Q: What does r2SCAN on r2SCAN+rVV10 geometries give for a C atom (bonded to H, 2 C and Sc; C-C 1.42 to 1.43 Å, C-Sc 2.43 Å) of intact adsorbed ScCp3 on hydroxylated α-cristobalite SiO2(101) (single silanols, 4.9 OH/nm²) (adsorbed at a surface density of 0.61 × 10¹⁴ per cm²) (remark: partly dissociated, with a bond stretched by over 18%)?
A: The Bader charge of C (ground state) is -0.33 e, the Bader charge of C (with the core hole, counting its charge) is -1.33 e and the adsorbate's gain of Bader electrons with the core hole (which overstates the charge transfer) is 0.07.

Task: estimate the r2SCAN result for an O atom (bonded to 2 In and 1 Ga at 1.87 to 2.21 Å) in a-InGaZnO (In:Ga:Zn = 2:3:1) (defect-free, melt-quenched sample 2) (remark: such values missed their lab check; a learned potential made the glass).
Answer: quadrupole coupling C_Q of ¹⁷O 3.96 MHz and field-gradient asymmetry η 0.26

Q: What does r2SCAN give for 2D SnSe (monolayer, SnS prototype) (at +2% strain along the armchair axis with the other axis held, in a form with no polar shift, on the polar form's lattice) (remark: not checked against measurements)?
A: The energy relative to the polar form is 217.47 meV per 4-atom cell.

Q: What does binary-encounter-Bethe (BEB) theory on Hartree-Fock orbitals with an ωB97M-V threshold give for gaseous SnFCl (name: chlorofluorotin) (remark: not checked against measurements)?
A: The total electron-impact ionization cross section at 100 eV is 7.32 Å², the total electron-impact ionization cross section at 200 eV is 5.80 Å², the total electron-impact ionization cross section at 500 eV is 3.41 Å² and the total electron-impact ionization cross section at 1000 eV is 2.07 Å².

Q: What does r2SCAN + a Boltzmann size-effect model give for C54 TiGe2 (space group Fddd) ((100) top surface, current in that plane and perpendicular to [011], single crystal with fully diffuse surfaces, with a the shortest axis and c the longest) (remark: not checked against measurements; its bulk resistivity comes from a calculation that missed its lab check)?
A: The thin-film resistivity at 295 K (5 nm thick) is 31.5 μΩ cm, the thin-film resistivity at 295 K (10 nm thick) is 22.8 μΩ cm and the thin-film resistivity at 295 K (20 nm thick) is 18.3 μΩ cm.

Task: estimate the PBE0-D3(BJ)//ωB97X-D3(BJ) result for the silylation channel of the gas-phase WOCl4 + SiHCl3 reaction leading to WO(SiCl3)Cl3 + HCl (remark: not checked against measurements).
Answer: reaction enthalpy at 298 K 63.4 kJ/mol

Q: What does HSE06 (relaxed in HSE06) give for fluorine incorporated in place of oxygen in an amorphous oxide of In, Ga and Zn in the atomic ratio 3:2:1 (O site with Zn–O = 2.01 Å and In–O = 2.04, 2.10 Å before defect formation) (remark: a learned potential made the glass; not checked against measurements; one site in one model)?
A: The reaction energy of filling the O vacancy (negative if favourable) (from ½F2, charge 0 when empty and +1 when filled, Fermi level at the conduction band minimum) is -4.11 eV and the reaction energy of filling the O vacancy (negative if favourable) (from ½F2, charge +2 when empty and +1 when filled, Fermi level at the conduction band minimum) is -4.08 eV.

Task: estimate the B2GP-PLYP-D3(BJ)//ωB97X-D3(BJ) result for the gas-phase ion-pair formation e⁻ + Fe(CO)3(CNMe) → Fe(CO)3⁺ + CNMe⁻ (as loosely held pieces) + e⁻ (CNMe: methyl isocyanide) (remark: not checked against measurements; a ground state's spin is unsure; spin-contaminated).
Answer: thermochemical threshold energy at 0 K 8.94 eV

Task: estimate the ωB97M-V/SMD//B3LYP-D4 result for the aqueous cleavage of the Si-C bond of Si(CH3)2(OH)-CH3 (a cluster model of a low-k organosilicate) by water (3 further explicit waters, in pure water, dissociative path) (remark: this method missed its lab check).
Answer: gas-phase electronic part of the Gibbs energy barrier at 25 °C 165.4 kJ/mol, continuum solvation part of the Gibbs energy barrier at 25 °C -2.3 kJ/mol, zero-point part of the Gibbs energy barrier at 25 °C -3.0 kJ/mol, thermal enthalpy part of the Gibbs energy barrier at 25 °C -2.8 kJ/mol and entropic (-TΔS) part of the Gibbs energy barrier at 25 °C 48.4 kJ/mol

Q: What does CCSD(T)//ωB97X-D3(BJ) give for dissociative electron attachment to gas-phase RuO2 yielding O⁻ and RuO (remark: not checked against measurements; some of this molecule's thresholds have a large triples correction)?
A: The thermochemical threshold energy at 0 K is 4.13 eV.

Task: estimate the PBEsol result for wurtzite GaN with 4.17% B on the cation sublattice ((0001) film, equibiaxial strain -3%, one SQS realization, cell contents Ga46B2N48) (remark: not checked against measurements).
Answer: electromechanical coupling kt² 0.3 %

Task: estimate the r2SCAN+rVV10 result for Sr-doped tetragonal (P42/nmc) ZrO2 with Sr on 6.25% of cation sites and compensating vacancies on 3.12% of O sites (εxx = εyy = +2% referred to the polar phase's (111) plane, this phase's own lowest-energy orientation, one SQS realization, Zr30Sr2O62) (remark: not checked against measurements; the tetragonal cell is distorted, and is tetragonal only on average).
Answer: mean optical permittivity 4.92

Task: estimate the a mean-field microkinetic model on RPBE//rev-vdW-DF2 (worse than guessing on published processes) result for AB-type thermal ALD of Rh on the Rh(111) surface (A = Rh(hfac)(CO)2, B = O3) (doses: 10 Pa for 2 s then 100 Pa for 10 s, with 5 s purges, hfac: hexafluoroacetylacetonate) (remark: this model missed its lab check; the model has no sink for the precursor's carbon, so any that stays limits growth; no growth of Rh; that may be false, as this functional puts deposition too far uphill).
Answer: net Rh growth per cycle (400 °C) -0.14 atoms/nm²

Q: What does B2GP-PLYP-D3(BJ)//ωB97X-D3(BJ) give for the gas-phase dissociative electron attachment e⁻ + GeMe3(iPr) → GeMe3 + iPr⁻ (remark: not checked against measurements)?
A: The thermochemical threshold energy at 0 K is 3.49 eV.

Task: estimate the ωB97M-V//ωB97X-D3(BJ) result for gaseous Ir(NMe2)⁺ (doublet, cation of: (dimethylamido)iridium) (remark: a ground state's spin is unsure).
Answer: electronic energy of the quartet relative to the doublet 0.09 eV

Q: What does DD-RSH-CAM give for the W_i defect in In4AsP3 (space group P-43m) (chemically ordered alloy) (remark: a lower state may be missing; spin-orbit coupling matters here, and is left out; less sure for a partly filled d or f shell; a charge may not be stable; this method missed its lab check)?
A: The transition level above valence band (+4/+3) is 0.12 eV and the transition level below conduction band (+4/+3) is 1.05 eV.

Q: What does r2SCAN with half a core hole give for an O atom (neighbours Zn at 1.93 Å (which has 4 O), Zn at 1.97 Å (3 O), In at 2.18 Å (5 O), In at 2.34 Å (5 O); 2.77 Å from the defect) at an O vacancy (charge 0; the missing O was bonded to 2 In and 1 Zn; nearest metals Zn at 1.7 Å, In at 1.7 Å, In at 2.1 Å, In at 3.2 Å and In at 3.4 Å) in non-crystalline In-Zn oxide of metal composition In:Zn = 1:1 (remark: such values missed their lab check; a learned potential made the glass)?
A: The shift of the onset of the O K-edge absorption (relative to the same atom without the defect) is -0.39 eV and the shift of the centroid of the O K-edge absorption (relative to the same atom without the defect) is -0.15 eV.

Q: What does rev-vdW-DF2 give for the reaction Si2H6* → 2 SiH3* on Si-terminated ZrSi2(021) (axes c < a < b) (remark: not checked against measurements; a pose with a barely broken bond is lower)?
A: The reaction energy (each species adsorbed separately) is -1.85 eV.

Q: What does LAK on r2SCAN geometries give for an O atom (bonded to 4 In; 2.81 Å from the defect) at interstitial H (charge -1; as H on metal; nearest metals In at 1.9 Å, In at 2.0 Å, Ga at 2.8 Å, In at 3.0 Å and In at 3.1 Å) in a-InGaZnO (In:Ga:Zn = 4:1:1) (remark: such values missed their lab check; a learned potential made the glass; usually not the lowest form at this charge)?
A: The quadrupole coupling C_Q of ¹⁷O is 2.12 MHz.

Task: estimate the r2SCAN result for Co on Al's site in α-Al2O3 (space group R-3c).
Answer: distance from the Co atom to its nearest neighbour, O (charge +2) 1.83 Å, displacement of the Co atom from the lattice site (charge +2) 0.08 Å, distance from the Co atom to its nearest neighbour, O (charge +1) 1.86 Å, displacement of the Co atom from the lattice site (charge +1) 0.07 Å, distance from the Co atom to its nearest neighbour, O (charge -1) 1.96 Å and displacement of the Co atom from the lattice site (charge -1) 0.11 Å

Task: estimate the r2SCAN+rVV10 result for Pca2₁ HfO2 with 6.25% Ti on the cation sites (εxx = εyy = +1% referred to the polar phase's (111) plane, this phase's own lowest-energy orientation, one SQS realization, Hf30Ti2O64).
Answer: volume per cation site 33.21 Å³ and mean in-plane stress (positive if tensile) 3.2 GPa

Q: What does transition-state theory on ωB97M-V//r2SCAN+rVV10 give for the reaction RuCpEt(CO)2 → Ru(C5H5)Et(CO)* + CO (RuCpEt(CO)2 = dicarbonyl(cyclopentadienyl)(ethyl)ruthenium) on H-capped silicon (100)-(2×1) surface, one H on each atom of the dimers (lateral cell area 1.18 nm², under 10 Pa of gas) (remark: r2SCAN+rVV10 missed its lab check on sticking probabilities; a lower path may exist; with estimated vibrations)?
A: The log10 of the net rate per site in s⁻¹, ignoring competing reactions (150 °C) is -23.4, the log10 of the net rate per site in s⁻¹, ignoring competing reactions (250 °C) is -19.0, the log10 of the net rate per site in s⁻¹, ignoring competing reactions (350 °C) is -16.0 and the log10 of the net rate per site in s⁻¹, ignoring competing reactions (450 °C) is -13.8.

Task: estimate the scalar-relativistic CCSD(T) result for a pair of neutral Kr and Cs atoms in vacuum (lowest-energy electronic solution found, classical scattering integral over the repulsive part of the pair potential, energy as ECM) (remark: not checked against measurements).
Answer: momentum-transfer cross section (at 100 eV) 6.18 Å², momentum-transfer cross section (at 300 eV) 3.60 Å², momentum-transfer cross section (at 1000 eV) 1.88 Å² and momentum-transfer cross section (at 3000 eV) 0.982 Å²

Q: What does r2SCAN+rVV10 give for a vacuum-separated HfO2 (100) slab containing 6 cation layers and constructed from the monoclinic structure (space group P21/c) (clean surface, 1×2 supercell) (remark: not checked against measurements)?
A: The spacing between cation layers 1 and 2 (counted from the surface, mean of both faces) is 2.189 Å, the spacing between cation layers 2 and 3 (counted from the surface, mean of both faces) is 2.786 Å and the spacing between cation layers 3 and 4 (counted from the surface, mean of both faces) is 2.233 Å.